{"compound": "m-hafnia", "system": "Ni interstitial (Ni(i)), N↑ − N↓ equivalent to 0 μB at q = +2 and 1 μB at q = +1", "method": "r2SCAN meta-GGA", "remark": "the host also self-traps holes; such barriers missed their lab check, and real ones can be far lower", "classical hole trapping barrier from configuration-coordinate potential energy curves, defect charge +1 before capture [eV]": 0.19, "ΔE_b for h⁺ capture (Marcus), initial charge state +1 [eV]": 0.17}
{"compound": "surface reaction AlCl3* → AlCl2* + Cl* on CoAl (110), Al/Co-terminated, carrying 6.6 Cl per nm² beforehand", "system": "cell cross-section 0.91 nm^2", "method": "harmonic transition-state theory on rev-vdW-DF2", "remark": "this method missed its lab check on clean surfaces' barriers; the layer rearranges into a higher form than its reference, and a lower one may exist; an adsorbed state may be short-lived; the saddle has no imaginary mode on a rigid slab; may be too fast, as any rise to the separated fragments isn't counted", "decadic logarithm of the forward rate coefficient in s⁻¹ at 200 °C": 5.0, "decadic logarithm of the forward rate coefficient in s⁻¹ at 300 °C": 6.3, "decadic logarithm of the forward rate coefficient in s⁻¹ at 400 °C": 7.2}
{"compound": "zinc-blende ZnS", "system": "substitutional Ge impurity at the Zn site (Ge(Zn)), charge 0, atom: Zn with 4 S at 2.32 to 2.33 Å, 3.9 Å from the defect", "method": "PBEsol ΔSCF on r2SCAN geometries", "remark": "such values missed their lab check, which had only other elements", "Zn 2p core-level binding energy shift from the defect-free crystal [eV]": -0.01}
{"compound": "(010)-oriented β-Ga2O3 with a hydroxylated surface (terminal OH: 5.8 × 10¹⁴ cm⁻², bridging OH: 5.8 × 10¹⁴ cm⁻²)", "system": "surface O atom (bonded to H and Ga, and to Ga of the adsorbate; 0.3 Å below the adsorbate-free surface's top heavy atom) beside the adsorbed product of the step O-GaEt2* + O3 → O-GaEt(CH2CH2-OOOH)* (earlier: GaEt3 binds at O-H and loses Et as C2H6), coverage = 0.73/nm2", "method": "r2SCAN on r2SCAN+rVV10 geometries", "remark": "the product may have lower forms", "Bader effective charge of oxygen in the ground state [e]": -1.29, "Bader charge on core-ionised O, counting the hole's positive charge [e]": -0.82}
{"compound": "HfF4 (-111) surface", "system": "reaction Hf(hfac)4* → Hf vacancy + Hf(hfac)4(g) at a top Hf atom (originally bonded to 6 F), 1.78 nm^2 surface supercell", "method": "ωB97M-V//r2SCAN+rVV10", "remark": "not checked against measurements; a state may be metastable", "energy required for desorption of the etch product [eV]": 1.50}
{"compound": "Ga_Si near the SiO2/GaN heterointerface on the polar faces", "system": "N-face (000-1) GaN/a-SiO2 interface 2, site 2.0 Å into the SiO2, bonded to 1 N + 3 O", "method": "r2SCAN meta-GGA", "remark": "one site in one model; one charge is only metastable; involves a charge at which the stack's own anions bond to each other; the same calculation in HSE06 missed its lab check", "(+1/0) charge transition level above the VBM of GaN [eV]": -0.37}
{"compound": "one F atom replacing one O atom in amorphous Ga-Zn oxide (Ga:Zn atomic ratio 1:1)", "system": "O site, first shell in the undefected cell: 2 Ga at 1.85, 1.89 Å + 2 Zn at 2.12, 2.25 Å", "method": "HSE06 hybrid DFT", "remark": "a learned potential made the glass; not checked against measurements; one site in one model", "energy of the oxygen vacancy filling reaction with half a molecule of F2 (defect charge 0 unfilled and +1 filled, Fermi level at the conduction band minimum, negative if favoured) [eV]": -4.00, "energy of the oxygen vacancy filling reaction with half a molecule of F2 (defect charge +2 unfilled and +1 filled, Fermi level at the conduction band minimum, negative if favoured) [eV]": -5.03}
{"compound": "HZO (HfZrO4)", "space_group": "Pc", "system": "H–Al complex (H(i)–Al(Zr)), polar orthorhombic, layer-by-layer Hf/Zr ordering on (001), defect charge -1, total spin 1/2, defect point group ≈ C1", "method": "PBEsol on HSE06 geometries", "remark": "this charge is never the stable one", "total spin-up minus spin-down population of the Al atoms [electrons]": 0.00, "total spin-up minus spin-down population of the H atoms [electrons]": 0.01, "total spin-up minus spin-down population of the Hf atoms [electrons]": 0.18, "total spin-up minus spin-down population of the O atoms [electrons]": 0.32, "total spin-up minus spin-down population of the Zr atoms [electrons]": 0.49}
{"compound": "BH2 adsorbed on Rh(111) precovered with 1.9 acac per nm²", "system": "1.57 nm² cell, acac: acetylacetonate", "method": "RPBE//rev-vdW-DF2", "remark": "the same calculation in rev-vdW-DF2 missed its lab check on clean surfaces", "E_f (vs. BH3(g), H2(g)) [eV]": -1.63}
{"compound": "amorphous 2:1:1 indium-gallium-zinc oxide", "system": "Ga atom (bonded to 4 O; 2.97 Å from the defect) at an O vacancy holding one H (charge +1; as H on metal; the missing O was bonded to 3 In and 1 Zn; nearest metals In at 2.0 Å, Zn at 2.0 Å, In at 2.3 Å, In at 2.4 Å and Ga at 3.2 Å)", "method": "HSE06 on r2SCAN geometries", "remark": "such values missed their lab check; a learned potential made the glass; the sign means little, as η is near 1", "C_Q(⁷¹Ga) [MHz]": -15.4}
{"compound": "bare Mo(110)", "system": "ordered monolayer of the carboxylic acid C8H8O2 (R-COOH → RCOO* + ½ H2, R = benzyl), 3.58 molecules per nm², 1 per cell", "method": "rev-vdW-DF2", "remark": "not checked against measurements; a carboxylate has bent over, and binds through its carbon too", "average reaction energy per adsorbate (uncoated surface and gas as reference, negative = favourable) [eV]": -2.70, "area-normalised energy of reaction between the uncoated substrate and the vapour (negative when exothermic) [eV/nm²]": -9.7}
{"compound": "4H-silicon carbide", "space_group": "P63mc", "system": "Sc–Mg complex (Sc(Si)–Mg(Si)), 4H polytype, charge -1, spin 1, on the hexagonal site of Si and the quasi-cubic site of Si, about C1 symmetry, nucleus: Si with 4 C at 1.80 to 1.89 Å, 1.8 Å from the atom with the most spin", "method": "HSE06 hybrid DFT", "remark": "the ground state is unsure", "atomic spin population (Voronoi partitioning) [electrons]": 0.005, "s-projected spin magnetization within the atom's PAW sphere [electrons]": -0.003, "p-orbital spin population in the atom's PAW sphere [electrons]": -0.009, "integrated d spin density inside the atomic PAW sphere [electrons]": 0.011}
{"compound": "amorphous In-Ga-O with In:Ga = 3:1", "system": "In atom (bonded to 6 O; 3.74 Å from the defect) at interstitial H (charge +1; as a hydroxyl; nearest metals Ga at 2.4 Å, In at 2.6 Å, In at 2.7 Å, In at 3.4 Å and In at 3.6 Å)", "method": "r2SCAN meta-GGA", "remark": "such values missed their lab check, which had only other elements; a learned potential made the glass", "¹¹⁵In C_Q [MHz]": -221, "electric field gradient asymmetry parameter": 0.29}
{"compound": "OH-terminated a-SiO2, 4.1 OH/nm²", "system": "etch step (*O)2Si(OH)2 + HF(g) + HF(g) → (*O)2SiF(OH) + HF(g) + H2O(g) (HF replacing OH, with a second HF as the proton's relay), Si site, starting Si-O bonds (Å): 1.60, 1.63, 1.64, 1.64, cell 1.45 nm²", "method": "r2SCAN+rVV10", "remark": "one patch of a glass that a learned potential made; one site of one small amorphous model; the surface is metastable, as it has a lower form", "ZPVE correction to the activation barrier from the adsorbed state [eV]": -0.06, "ZPE correction to the transition-state energy (vs. separated reactants) [eV]": 0.10, "ZPVE correction to the pre-reaction co-adsorption energy of both molecules [eV]": 0.16, "change in zero-point energy from the separated reactants to the separated products [eV]": 0.00}
{"compound": "Hf-site In near the a-HfO2/a-InGaZn4O7 interface", "system": "1.1 Å into amorphous HfO2 from interface 2, site bonded to 6 O, E_F at the VBM of amorphous InGaZn4O7, vs tetragonal In and hcp Hf", "method": "HISS", "remark": "one site in one model; not converged with the cell's size; a hybrid's energy for a metal is a doubtful reference; not checked against measurements", "formation energy of the defect with charge q = -1 [eV]": 9.56}
{"compound": "the aqueous equilibrium [TeO(C2H3O2)(OH)4]⁻ ⇌ [TeO2(C2H3O2)(OH)3]²⁻ + H⁺", "system": "ligand, in any protonation state: acetate", "method": "PBE0-D3(BJ)/SMD//B3LYP-D4 with 12 explicit outer waters", "remark": "the same calculation in ωB97M-V/SMD missed its lab check; the method's mean absolute error on like measurements is 2.2 log units", "−log K_a at 25 °C": 7.3}
{"compound": "ligand redistribution Sc(C2H5)Br2(g) + Zn(C2H5)2(g) → Sc(C2H5)2Br(g) + Zn(C2H5)Br(g)", "method": "ωB97X-D3(BJ)", "first reactant's reacting Sc–Br bond length [Å]": 2.45, "Sc–Br Mayer bond order in the first reactant (reacting bond)": 1.01, "Sc Hirshfeld charge (first reactant) [e]": 0.55, "reacting Zn-C bond distance in reactant 2 [Å]": 1.96, "Mayer bond order (MBO) of the reactive Zn–C bond in the second reactant": 0.97, "zinc partial charge in reactant 2 (Hirshfeld scheme) [e]": 0.48}
{"compound": "zinc-blende indium(III) phosphide", "space_group": "F-43m", "system": "substitutional Pt impurity at the In site (Pt(In)), charge +1, spin 1, about Cs symmetry, nucleus: In with 4 P at 2.55 to 2.59 Å, 4.18 Å from the atom with the most spin, mean of 2 alike", "method": "DD-PBE0 on HSE06 geometries", "remark": "the ground state is unsure; the isotropic part lacks core polarization", "isotropic hyperfine coupling constant a_iso for ¹¹⁵In [MHz]": 22.3, "axial hyperfine parameter b for indium-115 (with A∥ = a + 2b) [MHz]": 5.85}
{"compound": "Mn substituting for Sc at the Σ3 (112)[1-10] symmetric tilt grain boundary of L1₂ Al3Sc", "system": "1.22 solute atoms/nm²", "method": "r2SCAN meta-GGA", "shortest Mn-Al contact [Å]": 2.63, "grain boundary expansion relative to the clean boundary, measured along the boundary normal [Å]": -0.12, "m_Mn, magnetic moment of the Mn solute [μ_B]": 3.12}
{"compound": "bare Ir(111)", "system": "Cl atom (in Cl2MoO; bonded to Mo) of the adsorbed product of the step MoO2Cl2 → MoOCl2* + O*, coverage 0.98 per nm²", "method": "r2SCAN on r2SCAN+rVV10 geometries", "remark": "the product may have lower forms", "Bader effective charge of chlorine in the ground state [e]": -0.48, "Bader charge on core-ionised Cl, counting the hole's positive charge [e]": 0.04, "number of electrons gained by the adsorbate on core-hole formation from Bader analysis, which overestimates the charge transfer": 0.80}
{"compound": "amorphous In2O3", "system": "O atom (bonded to 4 In; 3.40 Å from the defect) at an O vacancy holding one H (charge +1; as H on metal; the missing O was bonded to 4 In; nearest metals In at 2.3 Å, In at 2.4 Å, In at 2.5 Å, In at 2.5 Å and In at 3.0 Å)", "method": "LAK on r2SCAN geometries", "remark": "such values missed their lab check; a learned potential made the glass", "NQCC C_Q for ¹⁷O [MHz]": -1.20}
{"compound": "OsAl", "space_group": "Pm-3m", "system": "free-standing 0.45 nm diameter [110] nanowire, 5 atoms per repeat, as Al3Os2", "method": "PBEsol on rescaled r2SCAN geometries", "remark": "partly reconstructed from the ideal cut", "largest atomic moment, m_max [μ_B]": 0.16, "algebraically smallest magnetic moment on any atom (largest moment defined as positive) [μ_B]": 0.01, "net magnetic moment per 5-atom cell (sum of atomic moments) [μ_B]": 0.27}
{"compound": "amorphous HfO2 on monolayer MoS2", "system": "S atom (bonded to 3 Mo at 2.35 to 2.36 Å; 3.2 Å from the defect's centre; 1.5 Å into the monolayer MoS2 from the other interface) at an S vacancy (charge 0; 1.5 Å into the monolayer MoS2 from the interface) in a stack", "method": "HSE06 ΔSCF on HSE06+D3(BJ) geometries", "remark": "atoms' shifts narrowly missed their lab check; one small model of the interface", "ΔBE (S 2p, same atom, with defect minus without) [eV]": -0.06}
{"compound": "Hf-site Be in amorphous Hf41Si11N48", "system": "mean across local environments, one per site", "method": "r2SCAN meta-GGA", "remark": "a learned potential made the glass", "magnetic moment on Be [μ_B]": 0, "NN distance around Be [Å]": 1.65}
{"compound": "BN", "space_group": "F4̄3m", "system": "substitutional Zn on the B site, N↑ − N↓ equivalent to 1 μB at q = 0 and 0 μB at q = -1", "method": "HSE06 hybrid DFT", "(0/−) charge transition level above the VBM [eV]": 0.86, "(0/−) charge transition level below the CBM [eV]": 4.93}
{"compound": "a single Ta adatom at a close-packed step of fcc Co(100)", "method": "transition-state theory on RPBE", "remark": "the same calculation in r2SCAN+rVV10 missed its lab check on barriers; the adatom is metastable, as it's lower once it enters or rearranges the surface; the prefactor is assumed, and may be tenfold off", "exchange-mediated step-descent rate per path, 25 °C [s⁻¹]": 970, "exchange-mediated step-descent rate per path, 100 °C [s⁻¹]": 69000, "exchange-mediated step-descent rate per path, 250 °C [s⁻¹]": 8.9e+06, "exchange-mediated step-descent rate per path, 400 °C [s⁻¹]": 1.3e+08}
{"compound": "amorphous In-Zn-O with In:Zn = 5:1", "system": "O atom (bonded to 4 In; 3.48 Å from the defect) at interstitial H (charge -1; as a hydroxyl; nearest metals In at 2.6 Å, In at 2.8 Å, In at 2.8 Å, In at 2.8 Å and In at 2.8 Å)", "method": "r2SCAN meta-GGA", "remark": "not checked against measurements; a learned potential made the glass; it may ionize in a larger cell; metals trap two of the electrons, and in HSE06 such forms are almost never as stable as charge +1; includes a lasting rearrangement of the glass; without the cell's charged background, about 0.2 eV higher per unit of positive charge; with the core hole its sign may differ", "initial-state O 1s core-level binding energy shift relative to the O average in the defect-free film [eV]": 0.38, "defect-induced initial-state shift in the O 1s binding energy of the same atom [eV]": 0.09}
{"compound": "clean TiO2-terminated tetragonal SrTiO3(001) surface after substitution of 2.5 O nm⁻² by 2 Cl each", "system": "removal of one surface atom as SrCl2(g), 1.21 nm^2 surface supercell", "method": "RPBE//r2SCAN+rVV10", "remark": "not checked against measurements; an upper bound", "E_removal (easiest site found, any ligands from the surface) [eV]": 3.56}
{"compound": "2×1-reconstructed diamond(001) surface, otherwise fully H-terminated", "system": "reaction NH3(g) → NH2* + H* (dissociative adsorption) at the two atoms of one dimer (bare C and bare C), periodic surface cell, 1.01 nm²", "method": "HSE06-D3(BJ)//r2SCAN+rVV10", "remark": "not checked against measurements", "E_ads of the unreacted molecule (negative = bound) [eV]": -0.23, "reaction energy relative to the separated reactants [eV]": -2.99}
{"compound": "pristine Cu(100)", "system": "surface Cu atom (bonded to 8 Cu, and to I of the adsorbate; 0.1 Å above the adsorbate-free surface's top heavy atom; one of 6 alike) beside reacted SiH2I2 (split into SiH2 (on Cu) and 2 × I (on Cu)), coverage = 0.99/nm2", "method": "r2SCAN ΔSCF on r2SCAN+rVV10 geometries", "remark": "its lab check passed, but had no case like this; other products may be lower", "Cu 2p3/2 BE (vs. E_F, one-point calibration to experiment) [eV]": 932.58, "Cu 2p3/2 binding energy shift relative to the substrate peak [eV]": -0.22, "Cu 2p3/2 initial-state shift vs. the substrate line [eV]": -0.51, "final-state (screening) contribution to the Cu 2p3/2 binding energy shift from the substrate line [eV]": 0.29}
{"compound": "amorphous-phase Ta3N5", "system": "reaction Ta-N + H2 → Ta-H + H-N of one molecule with one Ta-N bond, at one representative 2.01 Å Ta–N bond, attacked Ta coordinated by 6 N, leaving N by 4 Ta at 87°, 94° and 152° to that bond", "method": "r2SCAN+rVV10", "remark": "this method missed its lab check on reaction energies; a learned potential made the glass; other bonds change too; the search is unsure in glasses with a metal; the attacked bond doesn't fully break", "Gibbs free energy of reaction at 25 °C with each gas at 1 bar [eV]": 1.71, "Gibbs free energy of reaction at 400 °C with each gas at 1 bar [eV]": 2.23, "Gibbs free energy of reaction at 900 °C with each gas at 1 bar [eV]": 2.94}
{"compound": "rhombohedral LN", "space_group": "R3c", "system": "substitutional Cr impurity at the Li site (Cr(Li))", "method": "HSE06 hybrid DFT", "remark": "less sure for a partly filled d or f shell; the host's gap is unsure; this method missed its lab check", "(2+/+) charge transition level below the CBM [eV]": 0.73}